Within DFT (r2SCAN), a Zn atom (bonded to 4 O; 2.93 Å from the defect) at an O vacancy (charge 0; the missing O was bonded to 2 In and 2 Ga; nearest metals In at 1.6 Å, Ga at 2.0 Å, Ga at 2.4 Å, In at 2.6 Å and Zn at 2.9 Å) in glassy InGaZnO4 (remark: not checked against measurements; a learned potential made the glass; with the core hole its sign may differ) is found to have an initial-state Zn 1s core-level binding energy shift relative to the Zn average in the defect-free film of 0.09 eV and a defect-induced initial-state shift in the Zn 1s binding energy of the same atom of 0.13 eV.
A Zn atom (bonded to 5 O; to 6 O without the defect; 2.62 Å from the defect) at an O vacancy holding one H (charge -1; as H on metal; the missing O was bonded to 1 In and 3 Zn; nearest metals Ga at 1.5 Å, In at 1.8 Å, Zn at 2.5 Å, Zn at 2.6 Å and Zn at 3.3 Å) in a-InGaZnO (In:Ga:Zn = 1:1:4) was studied in DFT (r2SCAN) (remark: not checked against measurements; a learned potential made the glass; metals trap two of the electrons, and in HSE06 such forms are almost never as stable as charge +1; without the cell's charged background, about 0.2 eV higher per unit of positive charge; with the core hole its sign may differ), where its initial-state Zn 1s core-level binding energy shift relative to the Zn average in the defect-free film equals -0.15 eV and its defect-induced initial-state shift in the Zn 1s binding energy of the same atom equals -0.15 eV.